Computed values

1. clean Cu(111), Cl atom (bonded to 3 Cu of the surface) of the adsorbed product of the step BCl3 → BCl2* + Cl*, 1.14 nm⁻² coverage: r2SCAN on r2SCAN+rVV10 geometries (remark: the product may have lower forms) ground-state Bader charge of Cl -0.54 e, Bader charge on core-ionised Cl, counting the hole's positive charge -0.03 e, adsorbate's uptake of Bader electrons in response to core ionisation (overstates the charge transfer) 0.55